First-principles data

compound; space group; functional; formation energy [eV per atom]
PdPt₃Al₈; Pm3̄m; SCAN+rVV10; -1.07